Within MACE-MPA-0 (machine-learned potential), sodium lithium nitride (NaLi2N) [I-4m2, no. 119] is found to have a shear modulus (Hill average) of 15.65 GPa, a Young's modulus (Hill average) of 39.65 GPa and a Poisson's ratio (Hill average) of 0.267.
Within GGA-PBEsol, RbAlAsH [P3m1] is found to have a shear modulus (Hill average) of 21.89 GPa, a Young's modulus (Hill average) of 54.31 GPa, an elastic constant C11 of 86.51 GPa, an elastic constant C12 of 26.01 GPa and an elastic constant C13 of 17.87 GPa.
Sc3LiAl2 intermetallic [P4/mmm, no. 123] was studied in HSE06, where its shear modulus (Hill average) equals 41.07 GPa, its Young's modulus (Hill average) equals 99.19 GPa, its elastic constant C11 equals 90.65 GPa, its elastic constant C12 equals 41.00 GPa, its elastic constant C13 equals 44.93 GPa and its elastic constant C33 equals 69.06 GPa.
Within MACE-MPA-0 (machine-learned potential), Ge2Si4Ta2Zr [C222, no. 21] is found to have a shear modulus (Hill average) of 119.4 GPa, a Young's modulus (Hill average) of 297.1 GPa, a Poisson's ratio (Hill average) of 0.244, a longitudinal speed of sound in a polycrystal of 6.469 km/s, a transverse speed of sound in a polycrystal of 3.764 km/s and an elastic Debye temperature of 498.0 K.
Cs2S3SeSn2Sr [Cm, no. 8] was studied in GGA-PBEsol, where its shear modulus (Hill average) equals 8.77 GPa, its Young's modulus (Hill average) equals 23.33 GPa, its highest zone-centre vibration of the computed cell equals 285.2 cm⁻¹, its energy of mixing from Cs2SrSn2Se4 and Cs2SrSn2S4 in the C2/m structure equals 0.867 meV/atom, its Poisson's ratio (Hill average) equals 0.331 and its longitudinal speed of sound in a polycrystal equals 2.791 km/s.
Sn4PbGeSi2 [Cm] was studied in MACE-MPA-0 (machine-learned potential), where its shear modulus (Hill average) equals 15.26 GPa, its Young's modulus (Hill average) equals 41.04 GPa, its highest zone-centre vibration of the computed cell equals 308.3 cm⁻¹, its energy of mixing from Sn2GeSi and Sn2PbSi in the C2/m structure equals 2.301 meV/atom, its Poisson's ratio (Hill average) equals 0.344 and its longitudinal speed of sound in a polycrystal equals 3.381 km/s.
strontium copper fluoride (SrCu2F6) [P-31m, no. 162] was studied in GGA-PBEsol, where its shear modulus (Hill average) equals 11.21 GPa, its Young's modulus (Hill average) equals 31.96 GPa, its elastic constant C11 equals 100.7 GPa, its elastic constant C12 equals 79.61 GPa, its elastic constant C13 equals 56.49 GPa and its elastic constant C33 equals 77.88 GPa.
Within PET-OMAD-S (machine-learned potential), Ti7Au intermetallic [P4/mmm, no. 123] (remark: doubtful: it relaxed to a cell whose proportions differ from the given one's by over 8%) is found to have a shear modulus (Hill average) of 18.05 GPa, a Young's modulus (Hill average) of 51.39 GPa, an elastic constant C11 of 156.9 GPa, an elastic constant C12 of 88.41 GPa, an elastic constant C13 of 99.54 GPa and an elastic constant C33 of 124.6 GPa.
ordered Hg0.5Zn0.5S [Cm, no. 8] was studied in Stillinger-Weber (force field), where its shear modulus (Hill average) equals 23.67 GPa, its Young's modulus (Hill average) equals 64.32 GPa, its Poisson's ratio (Hill average) equals 0.358, its longitudinal speed of sound in a polycrystal equals 4.182 km/s, its transverse speed of sound in a polycrystal equals 1.964 km/s and its elastic Debye temperature equals 233.7 K.
BiSSb3SeTe4 [Cm, no. 8] was studied in SevenNet-0+D3(BJ) (machine-learned potential), where its shear modulus (Hill average) equals 10.59 GPa, its Young's modulus (Hill average) equals 29.09 GPa, its highest zone-centre vibration of the computed cell equals 205.2 cm⁻¹, its energy of mixing from Sb4SSeTe4 and Bi4SSeTe4 in the Cm structure equals 5.494 meV/atom and its Poisson's ratio (Hill average) equals 0.374.
Within PET-MAD-S 1.6 (machine-learned potential), lanthanum zinc silicide (LaZnSi) [Pmmm, no. 47] is found to have a shear modulus (Hill average) of 35.72 GPa, a Young's modulus (Hill average) of 90.31 GPa, a Poisson's ratio (Hill average) of 0.264, a longitudinal speed of sound in a polycrystal of 4.413 km/s, a transverse speed of sound in a polycrystal of 2.499 km/s and an elastic Debye temperature of 293.1 K.
Within GFN1-xTB (tight binding), C3Ge2Si [Imm2, no. 44] is found to have a shear modulus (Hill average) of 98.12 GPa, a Young's modulus (Hill average) of 246.6 GPa, a Poisson's ratio (Hill average) of 0.257, a longitudinal speed of sound in a polycrystal of 8.006 km/s, a transverse speed of sound in a polycrystal of 4.581 km/s and an elastic Debye temperature of 654.8 K.
Within PET-OMat-S (machine-learned potential), TiRhIr2Al8 intermetallic [P4/mmm, no. 123] is found to have a shear modulus (Hill average) of 53.86 GPa, a Young's modulus (Hill average) of 138.7 GPa and a Poisson's ratio (Hill average) of 0.287.
Hf3NbNi2 intermetallic [Fmm2, no. 42] was studied in PET-OMat-S (machine-learned potential), where its shear modulus (Hill average) equals 34.35 GPa, its Young's modulus (Hill average) equals 95.02 GPa, its Poisson's ratio (Hill average) equals 0.383, its longitudinal speed of sound in a polycrystal equals 3.899 km/s, its transverse speed of sound in a polycrystal equals 1.697 km/s and its elastic Debye temperature equals 220.6 K.
CN3Ta3W [Pm, no. 6] was studied in PET-OMAD-S (machine-learned potential), where its shear modulus (Hill average) equals 210.3 GPa, its Young's modulus (Hill average) equals 519.9 GPa, its Poisson's ratio (Hill average) equals 0.236, its longitudinal speed of sound in a polycrystal equals 6.308 km/s, its transverse speed of sound in a polycrystal equals 3.708 km/s and its elastic Debye temperature equals 557.1 K.
CHfNTi [P-6m2, no. 187] was studied in PET-MAD-S 1.6 (machine-learned potential), where its shear modulus (Hill average) equals 147.1 GPa, its Young's modulus (Hill average) equals 364.8 GPa, its elastic constant C11 equals 469.4 GPa, its elastic constant C12 equals 129.7 GPa, its elastic constant C13 equals 105.4 GPa and its elastic constant C33 equals 484.5 GPa.